Computed values

[r²SCAN+rVV10//rev-vdW-DF2] reaction 2 NiCp(NO)(g) + 5 [Al(CH3)2Cl]2(g) + 25/2 H2(g) → Ni2Al3(s) + 2 AlCp(g) + 5 Al(CH3)Cl2(g) + 15 CH4(g) + 2 NH3(g) + 2 H2O(g) (remark: this method missed its lab check, putting depositions too far uphill): electronic reaction energy = -11.24 eV, reaction free energy with each gas at 1 bar (200 °C) = -13.73 eV, reaction free energy with each gas at 1 bar (300 °C) = -14.60 eV, reaction free energy with each gas at 1 bar (400 °C) = -15.39 eV
[optB88-vdW//rev-vdW-DF2] reaction Rh(C2H4)2(acac)(g) + 3/14 CH3OH(g) → Rh(s) + 5/7 Hacac(g) + 17/7 C2H4(g) + 3/14 HCHO(g) + 4/7 CO(g), Hacac: acetylacetone (enol), acac: acetylacetonate (remark: this method missed its lab check, putting depositions too far uphill): electronic reaction energy = 1.26 eV, reaction free energy with each gas at 1 bar (200 °C) = -1.02 eV, reaction free energy with each gas at 1 bar (300 °C) = -1.45 eV, reaction free energy with each gas at 1 bar (400 °C) = -1.87 eV